Calculated properties

Pt9In2Bi in P4/mmm, As substituting for Bi, 1 in 4 by HSE06 → substitution energy E_sub 0.28 eV
β-CuCNS in P6_3mc, hexagonal, Zn_Cu defect, 1 out of 8 by r2SCAN → substitution energy E_sub 1.53 eV
monoclinic InGaNAs in Cm, monoclinic, P_N defect (next to 1 Ga and 3 In), 1 out of 8 by LDA (remark: doubtful: it includes the strain energy of another functional's geometry) → substitution energy E_sub 0.10 eV
tetragonal NiCo2Se4 in I4_1/amd, tetragonal, Sb_Se defect, 1 out of 16 by HSE06 (remark: doubtful: it includes the strain energy of another functional's geometry) → substitution energy E_sub 1.02 eV
tetragonal BeHg3Te4 in I-42m, tetragonal, Cd_Hg defect (site 2 of 2), 1 out of 12 by PBEsol → substitution energy E_sub -0.47 eV
orthorhombic YSc6GaN8 in Pmm2, orthorhombic, P_N defect (site 4 of 8), 1 out of 16 by PET-MAD-S 1.6 (machine-learned potential) → substitution energy E_sub 3.41 eV
tetragonal CdAs2 in I4_122, tetragonal, Pt_Cd defect, 1 out of 8 by LDA (remark: doubtful: it includes the strain energy of another functional's geometry) → substitution energy E_sub 0.78 eV
Ba4IrO6 in R-3c, Rb substituting for Ba (8-fold site), 1 in 16 by r2SCAN (remark: doubtful: the cells may differ in a second way, such as a distortion that only some of them made, so their differences needn't come from the stated change) → substitution energy E_sub 2.60 eV
tetragonal ordered Cd0.5Hg0.5Se in I-42d, tetragonal, As_Se defect, 1 out of 16 by GAM → substitution energy E_sub 1.58 eV
Ga4AlP3As2 in R3m, Cd substituting for Ga (site 1 of 4), 1 in 16 by SevenNet-l3i5 (machine-learned potential) → substitution energy E_sub 1.03 eV
ScOCl, I_Cl defect in a sheet, 1 out of 8 by PET-OMat-S+D3(BJ) (machine-learned potential) → substitution energy E_sub 1.17 eV
hexagonal NbSe2 in P6_3/mmc, hexagonal, Pd_Nb defect (site 2 of 2), 1 out of 16 by HSE06+D3(BJ) (remark: doubtful: the cells may differ in a second way, such as a distortion that only some of them made, so their differences needn't come from the stated change) → substitution energy E_sub 2.13 eV
TiTaWMo in F-43m, Mn substituting for Mo, 1 in 8 by r2SCAN+rVV10 → substitution energy E_sub 0.33 eV
cubic ordered Mg0.25Hg0.75Se in P-43m, cubic, Br_Se defect, 1 out of 16 by LDA (remark: doubtful: it includes the strain energy of another functional's geometry) → substitution energy E_sub -0.19 eV
triclinic Zr7As4 in P-1, triclinic, Pb_As defect (site 4 of 4), 1 out of 16 by PBEsol → substitution energy E_sub 2.61 eV
rhombohedral RhIrB2O6 in R-3, rhombohedral, Pb_Ir defect, 1 out of 4 by r2SCAN → substitution energy E_sub 0.28 eV